{"compound": "SiO2", "space_group": "Fddd", "system": "no spin", "expt.": "SiO2 (low moganite, C2/c): density = 2.62 g/cm³ (298 K, crystallographic); SiO2 (phase not stated): cohesive energy = 6.41 eV per atom", "method": "r2SCAN", "density [g cm⁻³]": 2.99, "energy of cohesion [eV per atom]": 6.34}
{"compound": "Al2Zr2GeO6(BO3)2", "space_group": "C2, monoclinic", "method": "r2SCAN", "density [g cm⁻³]": 4.70, "energy above the convex hull of competing phases [meV per atom]": 83, "energy of cohesion [eV per atom]": 6.58}
{"compound": "tetragonal ZrOS", "space_group": "P4/nmm, tetragonal", "method": "HSE06", "minimum vertical separation between the two lowest conduction bands near the CBM (HSE06, up to 5 eV) [eV]": 0.94, "HSE06 max(⟨me*⟩, ⟨mh*⟩) [m_0]": 0.60}
{"compound": "pyrite PtP2", "system": "temperature: 600, bands: hse06, carriers: electrons, doping: 21", "method": "r2SCAN's bands fitted to HSE06's (with spin-orbit coupling)", "HSE06+SOC band gap of the bands used [eV]": 1.69}
{"compound": "Rb4LiSn8TeI3Cl16", "space_group": "P1, triclinic", "method": "HSEsol", "average volume per atom [Å³/atom]": 33.2}
{"compound": "AlSi8C8N", "space_group": "P3m1, trigonal", "method": "r2SCAN+rVV10", "magnetization M [μB per atom]": 0.00}
{"compound": "Mg3Zn9As8", "space_group": "I212121", "method": "r2SCAN+rVV10", "magnetization M [μB per atom]": 0.00}
{"compound": "TlHoSe2", "space_group": "R-3m", "expt.": "TlHoSe2 (monoclinic): density = 7.4 g/cm³ (X-ray)", "method": "r2SCAN+rVV10", "density [g cm⁻³]": 7.75, "energy above the convex hull of competing phases [meV per atom]": -56}
{"compound": "Al2WSiON4", "space_group": "P3m1, trigonal", "method": "r2SCAN+rVV10", "E_form [eV per atom]": -1.57}
{"compound": "MgGeTeO6", "space_group": "P312", "method": "r2SCAN", "average volume per atom [Å³/atom]": 9.9}
{"compound": "Pd2AgHg (100) surface", "space_group": "P4/mmm, tetragonal", "method": "r2SCAN", "surface energy per unit area [J/m²]": 1.15}
{"compound": "BiCuO2", "space_group": "P21/m, monoclinic", "method": "r2SCAN+U", "average volume per atom [Å³/atom]": 16.2}
{"compound": "Mg3Nb2O8", "space_group": "C2/m", "system": "(111) surface", "method": "r2SCAN", "surface energy per unit area [J/m²]": 1.04}
{"compound": "Na2CrO2", "space_group": "P-3m1", "method": "r2SCAN", "intermediate principal plasma energy normalized to the largest": 1, "solar absorptivity of a planar surface [%]": 56, "luminous transmittance in daylight (10 nm film) [%]": 88, "−Re(ε)/Im(ε) at a wavelength of 633 nm": 0.00, "reflectivity at 633 nm [%]": 45, "redness minus yellowness (a* − b*)": -12}
{"compound": "CaZr2O2N2", "space_group": "R-3m", "method": "HSE06", "calculated Eg [eV]": 2.78}
{"compound": "Ba3GaN3", "space_group": "Pnma, orthorhombic", "method": "HSEsol", "E_form [eV per atom]": -0.57}
{"compound": "Ir2Te3", "space_group": "Pbcn", "method": "r2SCAN", "remark": "with spin-orbit coupling", "energy above the convex hull of competing phases [meV per atom]": 55}
{"compound": "BaAg4Al4", "space_group": "I422, tetragonal", "method": "r2SCAN", "bulk modulus K [GPa]": 74}
{"compound": "CaLa3Te4", "space_group": "Pm-3m, cubic", "method": "r2SCAN", "density [g cm⁻³]": 5.93, "energy above the convex hull of competing phases [meV per atom]": 23, "energy of cohesion [eV per atom]": 4.70, "N(EF) [per eV per atom]": 0.53}
{"compound": "YB3O6", "space_group": "R3, rhombohedral", "system": "temperature: 300", "method": "Boltzmann equation in r2SCAN", "isotropic average of the lattice thermal conductivity at 300 K at the r2SCAN level [W/(m K)]": 8.3, "lowest directional κL at 300 K (r2SCAN, phonon BTE) [W/(m K)]": 8.12, "max/min LTC anisotropy at 300 K (DFT-r2SCAN + BTE)": 1.07, "average phonon linewidth-to-frequency ratio at 300 K from the Boltzmann transport equation with r2SCAN [%]": 1.40, "wave-like tunneling fraction of the lattice thermal conductivity at 300 K from the Boltzmann transport equation with r2SCAN [%]": 3.00}
{"compound": "TeSe2", "space_group": "C2, monoclinic", "method": "Boltzmann equation in r2SCAN+rVV10", "wave-like tunneling fraction of the lattice thermal conductivity at 300 K from the Boltzmann transport equation with r2SCAN [%]": 1.89, "max/min LTC anisotropy at 300 K (DFT-r2SCAN + BTE)": 3.31, "lowest directional κL at 300 K (r2SCAN, phonon BTE) [W/(m K)]": 1.11, "average phonon linewidth-to-frequency ratio at 300 K from the Boltzmann transport equation with r2SCAN [%]": 2.09, "average lattice thermal conductivity at 300 K (r2SCAN+rVV10) [W/(m K)]": 2.11}
{"compound": "SrAgAl4Si2", "space_group": "R-3m", "system": "spin-orbit: if heavy", "method": "phonons alone in r2SCAN, at 300 K", "phonon-limited electrical resistivity at 300 K (r2SCAN, including any spin-orbit correction) [μΩ-cm]": 24.16, "conduction-electron mean free path at 300 K calculated with r2SCAN plus any correction for spin-orbit interaction [nm]": 15.3}
{"compound": "V2Si4O11", "space_group": "P1, triclinic", "system": "temperature: 300", "method": "r2SCAN+U", "relative weight of four-phonon processes in the scattering of heat-conducting phonons at 300 K (r2SCAN+U Boltzmann transport) [%]": 16.8, "phonon mean free path at 50% cumulative lattice thermal conductivity at 300 K (BTE, r2SCAN+U) [nm]": 28.8}
{"compound": "ordered Mg0.5Cd0.5S", "space_group": "R3m, rhombohedral", "method": "MPB, on r2SCAN with the gap of HSE06", "short-wavelength limit of anomalous group-velocity dispersion in a waveguide [nm]": 735}
{"compound": "Ca2Hf5O12", "space_group": "P1, triclinic", "system": "spin polarization neglected", "method": "HSE06", "average volume per atom [Å³/atom]": 12.5}
{"compound": "Cu2Pt4SiB2S10", "space_group": "P2221, orthorhombic", "system": "temperature: 300", "method": "Boltzmann equation in the hybrid HSE06", "average κL at 300 K (HSE06, BTE) [W/(m K)]": 13.44, "κL along the lowest-κ direction at 300 K (HSE06, BTE) [W/(m K)]": 5.74, "κL,max/κL,min at 300 K (HSE06, BTE)": 3.05, "average phonon linewidth-to-frequency ratio at 300 K from the Boltzmann transport equation with HSE06 [%]": 0.84, "relative coherence contribution to the lattice thermal conductivity at 300 K (BTE, HSE06) [%]": 1.84}
{"compound": "RbCuSe (11-21) surface", "space_group": "P-6m2, hexagonal", "method": "r2SCAN+rVV10", "remark": "may be polar", "surface energy per unit area [J/m²]": 0.52}
{"compound": "TiNb2", "space_group": "P-3m1", "method": "r2SCAN+rVV10", "magnetization M [μB per atom]": 0.00}
{"compound": "Li2Cu5S5", "space_group": "C2, monoclinic", "method": "r2SCAN", "transparency bandwidth above the lowest plasmon energy [eV]": 0.33, "bandwidth of hyperbolic dispersion [eV]": 0.00, "C*": 38, "L*": 36, "CIELAB red–green component": 38, "b* (yellowness/blueness)": 1}
{"compound": "ScTi2B4C", "space_group": "R-3m", "method": "r2SCAN", "intraband plasma energy at the r2SCAN level [eV]": 3.85, "ρ(300 K) for 8 nm × 8 nm wire from r2SCAN [μΩ-cm]": 27.1, "phonon contribution to the resistivity at 77 K (Ziman formula, r2SCAN meta-GGA) [μΩ-cm]": 0.30, "Drude scattering time τ at 300 K [fs]": 25.9, "temperature coefficient of the phonon-limited resistivity at 300 K in r2SCAN [% per K]": 0.563, "ratio of the largest to the smallest principal resistivity calculated with r2SCAN": 1.70}
{"compound": "Ag3Be8Ga2AlO14", "space_group": "P-3m1, trigonal", "method": "r2SCAN", "bulk modulus K [GPa]": 195}
{"compound": "Cu2HgSiTe4", "space_group": "I-42m, tetragonal", "system": "temperature: 600, bands: hse06, carriers: electrons, doping: 19", "method": "AMSET without the carriers' screening of phonons (r2SCAN's bands fitted to HSE06's, with spin-orbit coupling)", "electron POP scattering rate at 600 K (undoped crystal) [per ps]": 34.5, "AMSET-predicted Seebeck coefficient α at 600 K for 10¹⁹ cm⁻³ electron doping [μV/K]": -256}